Computed values

GaAl<sub>2</sub>B<sub>3</sub>N<sub>6</sub> (P3m1, no. 156), +4.5% [11-20]/[1-100] shear strain | r2SCAN | lowest optical phonon at the zone centre (negative if imaginary) 107.6 cm⁻¹ | mean electronic relative permittivity 4.783 | long-wavelength refractive index (mean over directions) 2.187